Au2Ba2Sc2Se3Te3 (space group Pm, no. 6)
functional: LAK
remark: doubtful: it includes the strain energy of another functional's geometry
energy of mixing from BaScAuTe3 and BaScAuSe3 in the P21/m structure: 60.43 meV/atom